DFT results

Within r²SCAN, BaPd2P3 (P21/c) is found to have a volume of 22.6 Å³/atom.
CaPtSi (P213) was studied in r²SCAN, where its volume equals 21.3 Å³/atom.